ZnCdHg₂Te₄ (space group I-42m, #121) / r2SCAN+rVV10 / energy of formation: -0.3 eV per atom
Ga₂La₆Ge (space group P-62m, #189) / r2SCAN / energy of formation: -0.6 eV per atom
TiGa₂O₅ (space group Cmcm, #63) / HSE06 / energy of formation: -2.4 eV per atom
Ni₃As₅ (space group Cmc2₁, #36) / r2SCAN / energy of formation: -0.3 eV per atom
CuInPb2 (space group I4/mcm) / r2SCAN / energy of formation: 0.0 eV per atom
Be₆Zn₆CuTlS₁₄ (space group R3, #146) / r2SCANh / energy of formation: -1.0 eV per atom
Ni₅Sb₄O₁₅ (space group P-3, #147) / r2SCAN / energy of formation: -1.3 eV per atom
Al₉Th₆CsSi₇As₂ (space group P-6m2, #187) / r2SCAN / energy of formation: -0.5 eV per atom
Ti₉PtO₂₀ (space group Cmmm, #65) / r2SCAN / energy of formation: -3.0 eV per atom
Nb₂SrO₄ (space group Pmmn, #59) / r2SCAN / energy of formation: -2.9 eV per atom
La₅Ca₃N₇ (space group R3m, #160) / r2SCAN / energy of formation: -1.3 eV per atom
Al₂TiGe (space group Pmma, #51) / r2SCAN / energy of formation: -0.3 eV per atom
RuTaTe₂ (space group P2/c, #13) / r2SCAN / energy of formation: -0.3 eV per atom
Hf₂N₂Po (space group Immm, #71) / r2SCANh / energy of formation: -1.6 eV per atom
Mn₈Sb₁₆O₃₃ (space group P1, #1) / r2SCAN+U / energy of formation: -1.7 eV per atom
Bi31ScAs16S32 (space group Pm), no spin / r2SCAN+rVV10 / energy of formation: -0.3 eV per atom
Ga₃Sc₆Au₂AgO₁₅ (space group P-6m2, #187) / r2SCAN / energy of formation: -2.7 eV per atom
Zr₆Pb₃N₄ (space group P6₃/mmc, #194) / r2SCAN / energy of formation: -1.2 eV per atom
GaBe₈Zn₃Te₁₂ (space group P1, #1) / r2SCANh / energy of formation: -0.5 eV per atom
Zr5Ti4N10 (space group Cmc21) / r2SCAN / energy of formation: -1.8 eV per atom
Cu₃Ni₄V₂ (space group C2/m, #12) / r2SCAN / energy of formation: -0.1 eV per atom
HgCdTe2 (space group R3m) / r2SCAN+rVV10 / energy of formation: -0.3 eV per atom
InAs₂O₆ (space group P6₃, #173) / HSE06 / energy of formation: -1.4 eV per atom
ZnMgGeSeBrCl₃ (space group P3m1, #156) / HSEsol / energy of formation: -1.2 eV per atom